At the DFT-LDA level, wurtzite ZnO (space group P6_3mc) (-1.5% biaxial strain in the (0001) plane) shows a hole mass (harmonic mean over directions) of 0.458 m_e, an energy relative to the unstrained cell of 3.940 meV/atom and a mean in-plane stress, positive in tension of -3.624 GPa. Experiment gives unstrained ZnO (wurtzite, P63mc) a hole mass of 0.59 m_e.
According to DFT (PBE), Rb4BrF3 (space group Pm-3m) (remark: doubtful) has a hole mass (harmonic mean over directions) of 3.625 m_e.
According to DFT (PBE), 3C-SiC (space group F-43m) (+3% biaxial strain in the (110) plane) has a hole mass (harmonic mean over directions) of 0.489 m_e, an energy relative to the unstrained cell of 29.27 meV/atom and a mean in-plane stress, positive in tension of 14.75 GPa. In experiments on unstrained SiC (3C, F-43m), the hole mass is 0.45 m_e.
According to DFT (PBEsol), Na2HgO2 (space group I4/mmm) (-4.5% biaxial strain in the (001) plane, other dimensions held) (remark: doubtful) has a hole mass (harmonic mean over directions) of 1.777 m_e.